Simulation summary

Formula; Space group; Theory; C_abs/V of a small sphere in water (400–700 nm) [μm²/μm³]; C_abs/V of a small sphere in water (700–1350 nm) [μm²/μm³]
RuIr₆Zn; P4/mmm; DFT (r2SCAN); 7.4; 1.7
Sc5Ir2Au2; Cmce; DFT (r2SCAN); 16; 5.1
ZrAuSb2; Amm2; DFT (r2SCAN); 16; 5.8
AcPd₄Al; Cmmm; DFT (r2SCAN); 19; 5.0